First-principles data

Task: estimate the G₀W₀@r2SCAN result for NaBa₂Cu₃S₅ in C2/m (on the r2SCAN structure).
Answer: calculated VBM–CBM gap 2.0 eV